First-principles data

r²SCAN+rVV10 gives the (101) surface of Mg2HgZn2Se5 [C2] a surface energy of 0.5 J/m².
r²SCAN+rVV10 predicts that a Fe_i center in Hg2Cd2ZnTe5 [I-4m2] (remark: with one Hg atom pushed out of its site, may include the filling of a band, with the framework broken) has a single-atom iron binding energy in the host of -1.73 eV.
r²SCAN predicts that Sr5Ag2O8 [I4/mmm] has a heat of formation of -2.1 eV/atom.
r²SCAN gives Tb2PtAl4Si2 [I4/mmm] (remark: 4f moments left out) a net spin moment of 0.0 μ_B/atom.
r²SCAN predicts that a V_Ag⁰ center in BaAgP [P63/mmc] (Ag-rich) has a defect formation energy of 0.2 eV.
r²SCAN+rVV10 predicts that Cs5Ga3Se7 [C2/m] has a G of 7 GPa and a Young's modulus of 18 GPa.
the study of doping limits (r²SCAN, against HSE06's band edges) predicts that Ag4(SO4)Te [P213] has an n-type doping limit below the conduction band minimum of -0.186 eV and a Fermi-level limit for hole doping, measured upward from the top of the valence band of 0.53 eV.
r²SCAN+rVV10 gives sulvanite-type Cu3TaTe4 a volume per atom of 26 Å³/atom.
r²SCAN+rVV10 gives the (011) surface of β-NaVO3 [Pnma] a surface energy of 0.6 J/m².
DD-RSH-CAM with spin-orbit coupling gives RuMo2Se4 [P-1] a calculated band-gap energy of 0.8 eV. In the lab, RuMo2Se4 (Chevrel phase, R-3) shows a band gap of 1.3 eV.
r²SCAN predicts that Fe5Al3 [Im-3m] has a D_calc of 5.99 g cm⁻³, a ΔE vs. competing phases of 101 meV/atom, a cohesive energy of 4.39 eV/atom and a density of states at the Fermi level of 0.78 per eV per atom.
r²SCAN gives TiRhAl5 [P4/mmm] a bulk modulus B_0 of 124 GPa.
the study of doping limits (r²SCAN, against HSE06's band edges) predicts that rhombohedral BaTiO3 has a Fermi-level limit for hole doping, measured upward from the top of the valence band of 1.04 eV and an n-type doping limit below the conduction band minimum of -0.58 eV.
r²SCAN gives KAu3In4 [Pnma] a heat of formation of -0.3 eV/atom.
r²SCAN predicts that Cu23Sn6 [Fm-3m] has a bulk modulus B_0 of 107 GPa.
DD-r²SCANH with spin-orbit coupling gives Zr3SnO8 [P1] a calculated band-gap energy of 6.0 eV.
r²SCAN+U gives Cu32Cd15ZnO64 [I-4] a heat of formation of -0.8 eV/atom.
r²SCAN+rVV10 gives ordered Ge0.5Si0.5S2 [I-4] a volume per atom of 23 Å³/atom.
r²SCAN predicts that TeSe3O [P1] has an ε_∞ (r2SCAN) of 8.71.
HSE06 gives Ba2ZnN2 [I4/mmm] a calculated smallest direct gap of 1.28 eV and a calculated band gap with SOC of 1.17 eV.
the study of adsorption in HSE06+D4 (starting from r²SCAN+rVV10's structures) predicts that the (11-1) CsTaI6 surface [C2/c] has a CO adsorption energy (HSE06+D4) of -0.26 eV.
r²SCAN+rVV10 predicts that Sc2HfS4 [C2/m] has a volume per atom of 19 Å³/atom.
PBEsol predicts that Sc2AsSe [R-3m] has a G of 57 GPa and a Young's modulus of 141 GPa.
HSE06 gives FeGaTeO6 [P-31c] a volume per atom of 11 Å³/atom.